When CsTb₇Ni₄Cu₁₂Si₁₄Bi₂ (P4/mmm) is calculated with r²SCAN, the weighted surface energy of the Wulff shape is 0.58 J/m^2, the Wulff area fraction of the main facet family is 74 %, the flatness of the minimum-surface-energy crystal shape is 5.36, the equilibrium crystal shape (ECS) elongation is 1, the equilibrium crystal shape (ECS) sphericity Ψ is 0.60 and the 5 nm particle formation energy is -0.511 eV/atom. When fcc Hf is calculated with r²SCAN, the weighted surface energy of the Wulff shape is 1.81 J/m^2, the flatness of the minimum-surface-energy crystal shape is 1, the equilibrium crystal shape (ECS) elongation is 1, the equilibrium crystal shape (ECS) sphericity Ψ is 0.97 and the 5 nm particle formation energy is 0.400 eV/atom. When Y₅Pt₇Se₂ (I4/mmm) is calculated with r²SCAN, the weighted surface energy of the Wulff shape is 0.72 J/m^2, the Wulff area fraction of the main facet family is 63 %, the flatness of the minimum-surface-energy crystal shape is 3.35, the equilibrium crystal shape (ECS) elongation is 1, the equilibrium crystal shape (ECS) sphericity Ψ is 0.71 and the 5 nm particle formation energy is -1.282 eV/atom. When Hf2Nb4Ge6Sb5Te (P4mm) is calculated with r²SCAN, the weighted surface energy of the Wulff shape is 0.62 J/m^2, the Wulff area fraction of the main facet family is 66 %, the flatness of the minimum-surface-energy crystal shape is 4.13, the equilibrium crystal shape (ECS) elongation is 1, the equilibrium crystal shape (ECS) sphericity Ψ is 0.67 and the 5 nm particle formation energy is -0.299 eV/atom. When Pt₄Al (P4/m) is calculated with GGA-PBEsol, the weighted surface energy of the Wulff shape is 1.92 J/m^2, the flatness of the minimum-surface-energy crystal shape is 1.02, the equilibrium crystal shape (ECS) elongation is 1, the equilibrium crystal shape (ECS) sphericity Ψ is 0.92 and the 5 nm particle formation energy is -0.314 eV/atom. When SrCuSF (P4/nmm) is calculated with r²SCAN, the weighted surface energy of the Wulff shape is 0.58 J/m^2, the Wulff area fraction of the main facet family is 79 %, the flatness of the minimum-surface-energy crystal shape is 1.17, the equilibrium crystal shape (ECS) elongation is 1, the equilibrium crystal shape (ECS) sphericity Ψ is 0.90 and the 5 nm particle formation energy is -2.233 eV/atom. We ran r²SCAN on Nd₂MgGe₂ (P4/mbm) (face: (0 0 1)) and found that its weighted surface energy of the Wulff shape is 1.16 J/m^2, its Wulff area fraction of the main facet family is 41 %, its flatness of the minimum-surface-energy crystal shape is 1, its equilibrium crystal shape (ECS) elongation is 1.13, its equilibrium crystal shape (ECS) sphericity Ψ is 0.95 and its 5 nm particle formation energy is -0.638 eV/atom. When LiNiVO4 (Imma) is calculated with r²SCAN, the weighted surface energy of the Wulff shape is 1.03 J/m^2, the Wulff area fraction of the main facet family is 48 %, the flatness of the minimum-surface-energy crystal shape is 1.03, the equilibrium crystal shape (ECS) elongation is 1.19, the equilibrium crystal shape (ECS) sphericity Ψ is 0.91 and the 5 nm particle formation energy is -2.120 eV/atom. When Cu₂V₂Mo₇S₁₈ (C2/m) is calculated with r²SCAN, the weighted surface energy of the Wulff shape is 0.54 J/m^2, the Wulff area fraction of the main facet family is 47 %, the flatness of the minimum-surface-energy crystal shape is 4.08, the equilibrium crystal shape (ECS) elongation is 1.01 and the 5 nm particle formation energy is -0.821 eV/atom. We ran r²SCAN on Hf₆TeO₁₄ (P1̄) and found that its weighted surface energy of the Wulff shape is 0.89 J/m^2, its Wulff area fraction of the main facet family is 50 %, its flatness of the minimum-surface-energy crystal shape is 2.29, its equilibrium crystal shape (ECS) elongation is 1.11, its equilibrium crystal shape (ECS) sphericity Ψ is 0.79 and its 5 nm particle formation energy is -3.272 eV/atom. When KCa₆O₆(O₂) (P4/nmm) is calculated with r²SCAN+U, the weighted surface energy of the Wulff shape is 0.27 J/m^2, the Wulff area fraction of the main facet family is 66 %, the flatness of the minimum-surface-energy crystal shape is 3.96, the equilibrium crystal shape (ECS) elongation is 1, the equilibrium crystal shape (ECS) sphericity Ψ is 0.65 and the 5 nm particle formation energy is -2.739 eV/atom. We ran r²SCAN+rVV10 on In₂S₃ (R3̄c) and found that its weighted surface energy of the Wulff shape is 0.55 J/m^2, its Wulff area fraction of the main facet family is 34 %, its flatness of the minimum-surface-energy crystal shape is 1.58, its equilibrium crystal shape (ECS) elongation is 1, its equilibrium crystal shape (ECS) sphericity Ψ is 0.90 and its 5 nm particle formation energy is -0.665 eV/atom. We ran r²SCAN on Rb3W2O8 (P-1) and found that its weighted surface energy of the Wulff shape is 0.24 J/m^2, its Wulff area fraction of the main facet family is 36 %, its flatness of the minimum-surface-energy crystal shape is 1.48, its equilibrium crystal shape (ECS) elongation is 1.2, its equilibrium crystal shape (ECS) sphericity Ψ is 0.81 and its 5 nm particle formation energy is -2.183 eV/atom. We ran r²SCAN+rVV10 on NaNb₄In (P4/nmm) and found that its weighted surface energy of the Wulff shape is 0.71 J/m^2, its Wulff area fraction of the main facet family is 71 %, its flatness of the minimum-surface-energy crystal shape is 4.67, its equilibrium crystal shape (ECS) elongation is 1, its equilibrium crystal shape (ECS) sphericity Ψ is 0.63 and its 5 nm particle formation energy is 0.157 eV/atom. We ran r²SCAN on Na2ZnB2O5 (C2/c) and found that its weighted surface energy of the Wulff shape is 0.38 J/m^2, its Wulff area fraction of the main facet family is 73 %, its flatness of the minimum-surface-energy crystal shape is 1.05, its equilibrium crystal shape (ECS) elongation is 2.8, its equilibrium crystal shape (ECS) sphericity Ψ is 0.77 and its 5 nm particle formation energy is -2.198 eV/atom. When LaZrN₂ (R3̄m) is calculated with r²SCAN+rVV10, the weighted surface energy of the Wulff shape is 1.33 J/m^2, the Wulff area fraction of the main facet family is 93 %, the flatness of the minimum-surface-energy crystal shape is 1, the equilibrium crystal shape (ECS) elongation is 1.04, the equilibrium crystal shape (ECS) sphericity Ψ is 0.83 and the 5 nm particle formation energy is -1.666 eV/atom.